First-principles data

According to TM, the Ti_Al defect (next to 1 N) in Al6C3N2 in R-3m (1 in 24) (remark: doubtful: it includes the strain energy of another functional's geometry) has an energy of substitution of 0.10 eV.
At the PET-OMat-S (machine-learned potential) level, the Eu_Sr defect in strontium bismuth arsenide (SrBiAs) in C2/c (1 in 10) shows an energy of substitution of -0.15 eV.
According to r2SCAN+D3(BJ), S substituting for Te in Nb2Te in P4/nmm (1 in 8) has an energy of substitution of -1.39 eV.
According to hybrid DFT (HSE06), Au substituting for Ir (14-fold site) in Sc2Ir5P2 in P4/mmm (1 in 20) has an energy of substitution of 0.10 eV.
At the DFT-PBEsol level, Hf substituting for Zr in ZrTa2SiC4 in P3m1 (1 in 4) shows an energy of substitution of -0.08 eV.
At the r2SCAN+SOC level, B substituting for C (site 3 of 4) in Hf2TiC3 in P-3m1 (1 in 24) (remark: doubtful: it includes the strain energy of another functional's geometry) shows an energy of substitution of 1.49 eV.
At the vdW-DF-cx level, the Hg_Ga defect (5-fold site) in intermetallic CaPt4Ga6 in P-6m2 (1 in 18) (remark: doubtful: it includes the strain energy of another functional's geometry) shows an energy of substitution of 0.41 eV.
At the DFT-PBEsol level, the Pb_In defect in intermetallic Pt7In in Fm-3m (1 in 4) shows an energy of substitution of 1.29 eV.